Simulation summary

According to ωB97M-V//ωB97X-D3(BJ), the gas-phase dissociative ionization e⁻ + AlMe2(OiPr) → AlMe2⁺ + OiPr + 2 e⁻ (remark: not checked against measurements) has a 0 K thermochemical threshold energy of 11.13 eV.
At the B2GP-PLYP-D3(BJ)//ωB97X-D3(BJ) level, dissociative ionization of gaseous TiH3Cl by electron impact to give rearranged TiH2Cl⁺, neutral H and 2 outgoing electrons (remark: not checked against measurements) shows a 0 K thermochemical threshold energy of 9.62 eV.
According to PBE0-D3(BJ)//ωB97X-D3(BJ), the NCO⁻ + VCl3 fragmentation channel in DEA to gaseous VCl3(NCO) (remark: not checked against measurements) has a 0 K thermochemical threshold energy of -0.20 eV.
At the B2GP-PLYP-D3(BJ)//ωB97X-D3(BJ) level, the gas-phase dissociative electron attachment e⁻ + Ta(iPr)Cl4 → Ta(iPr)Cl3⁻ + Cl (remark: not checked against measurements) shows a 0 K thermochemical threshold energy of 2.66 eV.
At the ωB97M-V//ωB97X-D3(BJ) level, the gas-phase dissociative electron attachment e⁻ + YEtCl2 → YEtCl + Cl⁻ (remark: not checked against measurements) shows a 0 K thermochemical threshold energy of 2.01 eV.
At the ωB97M-V//ωB97X-D3(BJ) level, the gas-phase dissociative electron attachment e⁻ + RhCp(CO)(NCMe) → Rh(CO)(NCMe)⁻ + Cp (NCMe: acetonitrile) (remark: not checked against measurements) shows a 0 K thermochemical threshold energy of 2.53 eV.
At the r²SCAN-D4//ωB97X-D3(BJ) level, the gas-phase dissociative electron attachment e⁻ + InMeI2 → InI2 + CH3⁻ (remark: not checked against measurements) shows a 0 K thermochemical threshold energy of 2.36 eV.
According to CCSD(T)//ωB97X-D3(BJ), the gas-phase ion-pair formation e⁻ + BH2(NEt2) → BH2⁻ + NEt2⁺ (rearranged) + e⁻ (remark: not checked against measurements; a ground state's spin is unsure) has a 0 K thermochemical threshold energy of 10.48 eV.
At the B2GP-PLYP-D3(BJ)//ωB97X-D3(BJ) level, the gas-phase dissociative ionization e⁻ + SiF2(NEt2) → SiF2⁺ + NEt2 + 2 e⁻ (remark: not checked against measurements) shows a 0 K thermochemical threshold energy of 12.72 eV.
At the B2GP-PLYP-D3(BJ)//ωB97X-D3(BJ) level, the BCl⁺ + AsH3 + 2e⁻ channel in electron ionization of gas-phase BCl(AsH3) (remark: not checked against measurements; the neutral has a lower form) shows a 0 K thermochemical threshold energy of 9.79 eV.
At the PBE0-D3(BJ)//ωB97X-D3(BJ) level, the MoCl⁺ + NH2 + 2e⁻ channel in electron ionization of gas-phase MoCl(NH2) (remark: not checked against measurements) shows a 0 K thermochemical threshold energy of 11.45 eV.
According to PBE0-D3(BJ)//ωB97X-D3(BJ), gas-phase I⁺ formation via e⁻ + AgI → Ag + I⁺ + 2e⁻ (remark: not checked against measurements; includes a large, rough spin-orbit shift) has a 0 K thermochemical threshold energy of 12.75 eV.
According to r²SCAN-D4//ωB97X-D3(BJ), the gas-phase dissociative electron attachment e⁻ + Bi(vinyl)2 → Bi(vinyl)⁻ + C2H3 (remark: not checked against measurements) has a 0 K thermochemical threshold energy of 0.88 eV.
At the B2GP-PLYP-D3(BJ)//ωB97X-D3(BJ) level, dissociative electron capture by gaseous FeOF2 to give FeF2⁻ and atomic oxygen (remark: not checked against measurements; the double hybrid and the other functionals disagree; spin-contaminated; an electronic state is unsure) shows a 0 K thermochemical threshold energy of -0.35 eV.
At the PBE0-D3(BJ)//ωB97X-D3(BJ) level, the gas-phase dissociative electron attachment e⁻ + CF3CH2I → CF3CHI + H⁻ (parent molecule: 1,1,1-trifluoro-2-iodoethane) (remark: not checked against measurements) shows a 0 K thermochemical threshold energy of 3.51 eV.
At the CCSD(T)//ωB97X-D3(BJ) level, the gas-phase dissociative electron attachment e⁻ + tBuCHO → (CH3)2CCHO⁻ + CH3 (parent molecule: 2,2-dimethylpropanal) (remark: not checked against measurements) shows a 0 K thermochemical threshold energy of 1.79 eV.